With PET-OMat-S (machine-learned potential), we obtain for tetragonal Fe6MnGe in P4/mmm, no. 123 (remark: without LO-TO splitting) a maximum zone-center phonon frequency (no LO-TO splitting) of 305 cm-1.
Calculations on trigonal Ga5InP4Sb2 in P3m1, no. 156 with PET-OMAD-S (machine-learned potential) (remark: without LO-TO splitting) yield a maximum zone-center phonon frequency (no LO-TO splitting) of 351 cm-1.
With MACE-MPA-0 (machine-learned potential), we obtain for SrAg3 in Pnma (remark: without LO-TO splitting) a maximum zone-center phonon frequency (no LO-TO splitting) of 142 cm-1.
Calculations on orthorhombic Sc5Ga3N8 in C222, no. 21 with PET-OMat-S (machine-learned potential) (remark: without LO-TO splitting) yield a maximum zone-center phonon frequency (no LO-TO splitting) of 653 cm-1.
With PET-OMat-S (machine-learned potential), we obtain for triclinic Cu2ZnTiS2Se2 in P1, no. 1 (remark: without LO-TO splitting) a maximum zone-center phonon frequency (no LO-TO splitting) of 386 cm-1.
With GGA-PBEsol, we obtain for rhombohedral B6As in R-3m, no. 166 (remark: without LO-TO splitting) a maximum zone-center phonon frequency (no LO-TO splitting) of 1018 cm-1.
Calculations on RbCdCl2Br in P4/mmm with PET-OMAD-S+D3(BJ) (machine-learned potential) (remark: without LO-TO splitting) yield a maximum zone-center phonon frequency (no LO-TO splitting) of 266 cm-1.
With GGA-PBEsol, we obtain for tetragonal PbGe4SiN8 in I-4, no. 82 (remark: without LO-TO splitting) a maximum zone-center phonon frequency (no LO-TO splitting) of 869 cm-1.
Calculations on monoclinic C3H6NSb in C2/c, no. 15 (P = 1 GPa) with MACE-MPA-0+D3(BJ) (machine-learned potential) (remark: doubtful: it relaxed to a cell whose proportions differ from the given one's by over 8%; without LO-TO splitting) yield a maximum zone-center phonon frequency (no LO-TO splitting) of 3130 cm-1.
Calculations on tetragonal Hf3TaMn4 in P4/mmm, no. 123 with MACE-MPA-0 (machine-learned potential) (remark: without LO-TO splitting) yield a maximum zone-center phonon frequency (no LO-TO splitting) of 232 cm-1.
Calculations on tetragonal CuGa3As2Se2 in P-4m2, no. 115 with rev-vdW-DF2 (remark: without LO-TO splitting) yield a maximum zone-center phonon frequency (no LO-TO splitting) of 267 cm-1.
Calculations on rhombohedral CdPb4S4Se in R3m, no. 160 with PET-OMAD-S (machine-learned potential) (remark: without LO-TO splitting) yield a maximum zone-center phonon frequency (no LO-TO splitting) of 227 cm-1.